Simulation summary

Mg9FeO10(OH)2 [P3m1] was studied in HSE, where its calculated minimum vertical gap between the valence and conduction bands equals 2.00 eV. Within HSE, NiCoMnO5(OH) [Pmn21] is found to have a calculated minimum vertical gap between the valence and conduction bands of 1.82 eV. Within HSE, Hf7SrO15 [P-1] is found to have a calculated minimum vertical gap between the valence and conduction bands of 5.91 eV. Within HSE, TmHf3O3N3 [I213] (remark: 4f levels left out) is found to have a calculated minimum vertical gap between the valence and conduction bands of 4.12 eV.